With r2SCAN, we obtain for GaSb, doped with 10^19.55 cm⁻³ Be, grown at 500 °C with anion share 0.7 a decimal logarithm of the hole number density per cubic centimetre of 19.55, a solid solubility as log10(atoms/cm³) of 20.36 and a dopant chemical potential relative to saturation of -0.369 eV.